DFT results

(110) SrRh<sub>2</sub>SiGe surface [P4/nmm], 8.5 Å thin film by r2SCAN-L -> work function 3.59 eV
Na<sub>6</sub>S<sub>2</sub>O<sub>9</sub> [I4/mmm], N at the O position (6-fold site), 1 out of 18 by DFT (PBEsol) -> calculated maximum bandgap in the neighbourhood of the Fermi energy 1.930 eV, calculated energy of the lowest unoccupied state relative to the highest occupied state 0.000 eV
TeAsCl [P3m1], sheet, 2 layers by rVV10 (remark: doubtful) -> VBM depth below vacuum 4.15 eV
Ca<sub>3</sub>Pd<sub>4</sub>Bi<sub>2</sub> [C2/m], neutral Pd vacancy (10-fold site), relative to the pure elements, supercell of 36 atoms by DFT (r2SCAN) -> formation energy 0.36 eV
Sr<sub>2</sub>IrO<sub>3</sub>, slab model of the (100) surface, slab thickness of about 7 Å, indexed in the ordered cell, Ir atoms nearest the surface replaced with Co by DFT (PBEsol) -> highest spin magnetic moment among all atomic sites 1.825 μ_B
KLaTa<sub>2</sub>O<sub>6</sub> [Fm-3m], Sr at the K position, 1 out of 4 by PET-OMat-S (machine-learned potential) -> ΔE<sub>sub</sub> -0.57 eV
(11-20) SrCoSeO<sub>6</sub> surface [P312], 7.3 Å thin film by DFT (PBEsol) (remark: doubtful: the gap is so narrow that the bands may be crossed or inverted) -> calculated VBM–CBM gap 0.03 eV
AgCu<sub>3</sub>Al<sub>12</sub> [Fmmm], Pd at the Cu position (next to 4 Ag and 8 Al), 1 out of 6 by DFT (LDA) -> electronic DOS in a window of about ±0.4 eV centered on the Fermi energy 0.298 states/eV per atom
Zr4GeC2As [P-6m2], (11-20) surface, 5.0 Å film by DFT (LDA) -> work function 3.83 eV
PdGa [P213], Sn substituting for Ga, 1 in 16 by hybrid DFT (HSE06) -> ΔE<sub>sub</sub> 0.34 eV
CuNi<sub>2</sub>GeO<sub>6</sub> [R3] by AM05 (remark: doubtful: it includes the strain energy of another functional's geometry) -> ΔE<sub>f</sub> -0.96 eV atom⁻¹
(010) ordered Cs<sub>0.2</sub>Rb<sub>0.8</sub>F surface [C2/m], 6.0 Å thin film by hybrid DFT (HSE06) -> calculated E<sub>g</sub>^dir 5.590 eV
CuBiO<sub>2</sub> [Immm], P at the O position, 1 out of 16 by DFT (r2SCAN) -> ΔE<sub>sub</sub> 3.99 eV
ordered LaNi<sub>2</sub>In<sub>0.5</sub>Ga<sub>1.5</sub> [P-4m2], neutral Ni antisite on the Ga site (4-fold site), 30-atom supercell by DFT (LDA) -> electronic DOS in a window of about ±0.4 eV centered on the Fermi energy 0.785 states/eV per atom
(11-20) Cs<sub>4</sub>HgP<sub>2</sub> surface [R-3m], 9.2 Å thin film by DFT (PBEsol) -> electron affinity 1.98 eV
ordered In<sub>0.5</sub>Ga<sub>0.5</sub>As [Pmm2], Al at the In position (site 1 of 2), 1 out of 6 by hybrid DFT (HSE06) -> ΔE<sub>sub</sub> -0.58 eV